First-principles data

NiCo3F8 (P1) by r2SCAN+U => field gradient Vzz (Ni) 3.76 ×10²¹ V/m², field gradient's asymmetry (Ni) 0.37, quadrupole coupling size (Ni) 14.7 MHz, highest NQR line (Ni) 7.53 MHz
Mg5PdAu2In2 (P4/mbm) by DFT-r2SCAN => mean Bader basin volume (Mg) 6.8 Å³, mean Bader basin volume (Pd) 38.0 Å³, mean Bader basin volume (Au) 34.0 Å³, mean Bader basin volume (In) 30.9 Å³
Zr2CoGe2 (C2/m) by DFT-r2SCAN (remark: metallic, and in good metals electrons carry most of the heat) => bulk over shear modulus 1.66, longitudinal sound speed 5.91 km/s, transverse sound speed 3.42 km/s, mean sound speed 3.79 km/s, Debye temperature 440 K, minimum lattice thermal conductivity 1.1 W/(m K)
SrPd4In6 (I-42m) by DFT-r2SCAN => elastic constant (C11) 132 GPa, elastic constant (C12) 51.0 GPa, elastic constant (C13) 58.9 GPa, elastic constant (C33) 145 GPa, elastic constant (C44) 29.9 GPa, elastic constant (C66) 22.8 GPa
Y2MgAl (P4/mmm) by DFT-r2SCAN => formation energy -0.3 eV/atom
Ca2HfVO6 (C2/m) by r2SCAN+U => bulk modulus 182 GPa
La3AgGa3Ge2 (P-62m) by DFT-r2SCAN => permittivity at 633 nm (ε1) -1.3, permittivity at 633 nm (ε2) 32
beta-titanium trichloride (P6_3/mcm) by r2SCAN+U+rVV10 => electrons per atom (filled shells, Ti 3d) 2.4, electrons per atom (filled shells, Cl 3p) 5.4, band centre from the valence band top (filled shells, Cl 3p) -3.33 eV
Ba2NpO2N2 (I4/mmm) by DFT-r2SCAN => volume 18 Å³/atom
C8H20Cl3NPd (C2/m) by r2SCAN+rVV10 => field gradient Vzz (N) 0.28 ×10²¹ V/m², field gradient's asymmetry (N) 0.87, quadrupole coupling size (N) 0.137 MHz, highest NQR line (N) 0.133 MHz
TiGa2Al (I4/mmm) by DFT-r2SCAN => electrons per atom (filled shells, Al 3p) 1.9, band centre from the Fermi level (filled shells, Al 3p) -4.15 eV
Cs4OsO4 (I4/m) by DFT-r2SCAN => mean Bader basin volume (Cs) 34.1 Å³, mean Bader basin volume (Os) 22.3 Å³, mean Bader basin volume (O) 15.9 Å³